Pt$_3$Al on Co/Ru(0001) at a temperature of 200 °C by VASP (RPBE) -> energy change of the most favourable swap with the second atomic layer -0.01 eV, M-CO stretch of top-site CO 431 cm^-1, C-O bond stretching frequency of CO in the on-top position 2059 cm^-1, T$_{des}$ 183 K, coverage of CO 0.00 ML
Be-decorated Σ11(113) boundary in Au by PBE -> boundary energy σ$_{GB}$ -0.119 J/m2, W$_{sep}$ 1.68 J/m2, segregation energy for the most loosely bound solute -0.656 eV, expansion normal to the grain boundary 0.271 Å